Computed values

[Boltzmann equation in r2SCAN+U] β-NiC2O4 (remark: without scattering by spins): ratio of the lattice thermal conductivity in r2SCAN+U at 300 K in the best direction to that in the worst = 2.59, lattice thermal conductivity in r2SCAN+U at 300 K in the worst direction = 5.07 W/(m K), mean lattice thermal conductivity at 300 K by the Boltzmann equation in r2SCAN+U = 8.06 W/(m K)
[Boltzmann equation in r2SCAN+U] SrCu(PO4)F in P212121 (remark: without scattering by spins): ratio of the lattice thermal conductivity in r2SCAN+U at 300 K in the best direction to that in the worst = 1.44, lattice thermal conductivity in r2SCAN+U at 300 K in the worst direction = 0.97 W/(m K), mean lattice thermal conductivity at 300 K by the Boltzmann equation in r2SCAN+U = 1.18 W/(m K)
[Boltzmann equation in r2SCAN+U] MnBO3 in C2/c (remark: without scattering by spins): ratio of the lattice thermal conductivity in r2SCAN+U at 300 K in the best direction to that in the worst = 2.62, lattice thermal conductivity in r2SCAN+U at 300 K in the worst direction = 7.98 W/(m K), mean lattice thermal conductivity at 300 K by the Boltzmann equation in r2SCAN+U = 15.49 W/(m K)
[Boltzmann equation in r2SCAN+U] La2Ni2O5 in C2/c (remark: without scattering by spins): ratio of the lattice thermal conductivity in r2SCAN+U at 300 K in the best direction to that in the worst = 1.39, lattice thermal conductivity in r2SCAN+U at 300 K in the worst direction = 2.44 W/(m K), mean lattice thermal conductivity at 300 K by the Boltzmann equation in r2SCAN+U = 2.94 W/(m K)
[Boltzmann equation in r2SCAN+U] La2NiZrO6 in P21/c (remark: without scattering by spins): ratio of the lattice thermal conductivity in r2SCAN+U at 300 K in the best direction to that in the worst = 1.27, lattice thermal conductivity in r2SCAN+U at 300 K in the worst direction = 3.14 W/(m K), mean lattice thermal conductivity at 300 K by the Boltzmann equation in r2SCAN+U = 3.62 W/(m K)
[Boltzmann equation in r2SCAN+U] BiNiIO6 in P-31c (remark: without scattering by spins): ratio of the lattice thermal conductivity in r2SCAN+U at 300 K in the best direction to that in the worst = 1.16, lattice thermal conductivity in r2SCAN+U at 300 K in the worst direction = 4.24 W/(m K), mean lattice thermal conductivity at 300 K by the Boltzmann equation in r2SCAN+U = 4.69 W/(m K)
[Boltzmann equation in r2SCAN+U] Fe2O(PO4) in C2/c (remark: without scattering by spins): ratio of the lattice thermal conductivity in r2SCAN+U at 300 K in the best direction to that in the worst = 1.45, lattice thermal conductivity in r2SCAN+U at 300 K in the worst direction = 3.37 W/(m K), mean lattice thermal conductivity at 300 K by the Boltzmann equation in r2SCAN+U = 4.28 W/(m K)